Simulation summary

Task: estimate the r2SCAN result for a neutral Ge vacancy in ThGeO4 (I41/amd) (Ge-rich).
Answer: energy of formation 9.87 eV

Q: What does r2SCAN give for a neutral oxygen vacancy defect (VO) in Hf1 Ir3 La4 O14 (R-3m, No. 166) (oxygen-rich environment)?
A: The energy of formation is 4.01 eV.

Task: estimate the PBEsol result for a neutral nitrogen vacancy defect (VN) in N2 U1 Zr1 (R-3m, No. 166) (nitrogen-rich environment).
Answer: energy of formation 4.29 eV

Task: estimate the r2SCAN result for a neutral indium vacancy defect (VIn) in Cd1 In1 Rh1 Zr7 (P4/mmm, No. 123) (indium-rich environment).
Answer: energy of formation 4.14 eV

Task: estimate the r2SCAN result for a neutral sulfur vacancy defect (VS) in C3 Cu2 S3 (P-1, No. 2) (sulfur-rich environment).
Answer: energy of formation 2.63 eV

Q: What does r2SCAN give for a neutral S vacancy in NiHf3S6 (Pnma) (S-rich)?
A: The energy of formation is 4.24 eV.

Task: estimate the r2SCAN result for a neutral platinum vacancy defect (VPt) in Lu1 Pt5 Si1 (P4/mmm, No. 123) (platinum-rich environment).
Answer: energy of formation 1.31 eV

Task: estimate the r2SCAN result for a neutral copper vacancy defect (VCu) in Au3 Ca1 Cu1 Si4 Y3 (Cmcm, No. 63) (copper-rich environment).
Answer: energy of formation 0.90 eV

Task: estimate the r2SCAN+U result for a neutral oxygen vacancy defect (Va_O) in Li1 O3 V1 (Pca2₁, No. 29) (oxygen-rich environment).
Answer: energy of formation 2.78 eV

Q: What does r2SCAN give for a neutral O vacancy in Gd3Al5O12 (Ia-3d) (O-rich)?
A: The energy of formation is 6.93 eV.

Task: estimate the r2SCAN+rVV10 result for a neutral Se vacancy in RbTaMoSe4 (Pmm2) (Se-rich).
Answer: energy of formation 3.22 eV

Q: What does HSE06 give for a neutral tellurium vacancy defect (VTe) in Sr3 Te4 Zn1 (P-42₁c, No. 114) (tellurium-rich environment)?
A: The energy of formation is 3.41 eV.

Task: estimate the r2SCAN+rVV10 result for a neutral bismuth vacancy defect (VBi) in Bi2 S3 (R-3m, No. 166) (bismuth-rich environment).
Answer: energy of formation 3.11 eV

Task: estimate the r2SCAN+rVV10 result for a neutral copper vacancy defect (VCu) in Cu2 Rb1 Ta1 Te4 (Ama2, No. 40) (copper-rich environment).
Answer: energy of formation 0.99 eV

Task: estimate the r2SCAN+U result for a neutral O vacancy in LiMg2NiO4 (C2/m) (O-rich).
Answer: energy of formation 2.87 eV

Q: What does r2SCAN give for a neutral oxygen vacancy defect (VO) in Li2 Mg30 O39 Zn8 (Cmmm, No. 65) (oxygen-rich environment)?
A: The energy of formation is 5.58 eV.

Q: What does r2SCAN give for a neutral iron vacancy defect (VFe) in Co3 Fe1 Ga1 Ge1 Ti2 (Cmme, No. 67) (iron-rich environment)?
A: The energy of formation is 0.29 eV.

Task: estimate the r2SCAN result for a neutral Si vacancy in Ge7Si25 (P1) (Si-rich).
Answer: energy of formation 3.35 eV

Task: estimate the r2SCAN result for a neutral oxygen vacancy defect (VO) in As1 In1 O6 Si1 (P312, No. 149) (oxygen-rich environment).
Answer: energy of formation 4.50 eV

Task: estimate the r2SCAN+rVV10 result for a neutral O vacancy in LiY2FeO6 (P21/c) (O-rich).
Answer: energy of formation 2.53 eV

Task: estimate the r2SCAN result for a neutral selenium vacancy defect (VSe) in Sc2 Se4 Zn1 (P6₃mc, No. 186) (selenium-rich environment).
Answer: energy of formation 3.25 eV

Q: What does r2SCAN give for a neutral titanium vacancy defect (VTi) in Co1 Pd5 Ti2 (Pmmm, No. 47) (titanium-rich environment)?
A: The energy of formation is 2.34 eV.

Task: estimate the r2SCAN+U result for a neutral vanadium vacancy defect (Va_V) in Mg1 O7 V3 (Pnma, No. 62) (vanadium-rich environment).
Answer: energy of formation 5.68 eV

Q: What does r2SCAN give for a neutral silver vacancy defect (VAg) in Ag3 As1 Se4 (I-42m, No. 121) (silver-rich environment)?
A: The energy of formation is 0.62 eV.

Task: estimate the r2SCAN result for a neutral Se vacancy in LiBa2BiSe (P63/mmc) (Se-rich).
Answer: energy of formation 5.08 eV

Task: estimate the r2SCAN result for a neutral oxygen vacancy defect (VO) in Ba3 Cs1 Ir6 O19 (R3, No. 146) (oxygen-rich environment).
Answer: energy of formation 0.18 eV

Q: What does r2SCAN+rVV10 give for a neutral tellurium vacancy defect (VTe) in F6 Sb1 Te2 (P-1, No. 2) (tellurium-rich environment)?
A: The energy of formation is 1.04 eV.

Q: What does r2SCAN give for a neutral O vacancy in Pb2GaTaO6 (R3) (O-rich)?
A: The energy of formation is 4.94 eV.

Q: What does r2SCAN give for a neutral oxygen vacancy defect (VO) in Ni2 O12 Th7 (P-3m1, No. 164) (oxygen-rich environment)?
A: The energy of formation is 6.04 eV.

Q: What does r2SCAN give for a neutral tin vacancy defect (VSn) in Au4 Ga3 Sn3 (P3m1, No. 156) (tin-rich environment)?
A: The energy of formation is 0.50 eV.

Task: estimate the PBEsol result for a neutral oxygen vacancy defect (VO) in Ir1 O6 Ti2 (P4₂/mnm, No. 136) (oxygen-rich environment).
Answer: energy of formation 3.13 eV

Task: estimate the r2SCAN+rVV10 result for a neutral oxygen vacancy defect (VO) in O8 Pb1 Sn3 (P2/m, No. 10) (oxygen-rich environment).
Answer: energy of formation 2.67 eV